DFT results

Y2AuZn16 (#160), (0001) surface
functional: RPBE
remark: on the YZn3 side of (0001), next to Y and Zn
activation barrier Ea for CO(ads) dissociation calculated with the RPBE functional: 1.16 eV
RPBE energy barrier for dissociative chemisorption of CO(g): 0.51 eV
RPBE energy of CO fragments coadsorbed on neighboring sites: -0.96 eV
transition-state energy ETS for dissociative adsorption of CO with the RPBE functional: 0.513 eV

Hf2Nb2C3 (#166), (10-17) surface
functional: RPBE
remark: on (10−17), next to Nb
activation barrier Ea for CO(ads) dissociation calculated with the RPBE functional: 0.98 eV
transition-state energy ETS for dissociative adsorption of CO with the RPBE functional: -1.005 eV
RPBE energy of CO fragments coadsorbed on neighboring sites: -3.69 eV